Simulation summary

| Formula | Case | Functional | Ir-C separation at the saddle point for the dissociating bond [Å] | ν‡ (magnitude of the imaginary frequency, fixed slab) [cm⁻¹] | Transition-state net Bader charge of the adsorbate [e] | Zero-point energy correction to the forward activation energy [eV] |
|---|---|---|---|---|---|---|
| splitting of Ir(CH2CHCH2)3* into Ir(CH2CHCH2)2* and CH2CHCH2* on the (211) face of iridium with preadsorbed hydrogen at 5.5 × 10¹⁴ cm⁻² | cell cross-section 1.82 nm^2 | rev-vdW-DF2 | 2.40 | 113 | -0.20 | -0.02 |